Simulation summary

r²SCAN gives NaAgGa2O4 (P-3m1) a B0 of 146 GPa. r²SCAN predicts that KOsO3 (Pm-3m) has a B0 of 213 GPa.